First-principles data

Compound, Symmetry, Theory, V/N [A^3/atom]
NaSr23B8N24, P4/mmm, r2SCAN, 17.5
CdAl3PbAs5, R3m, r2SCAN, 25.6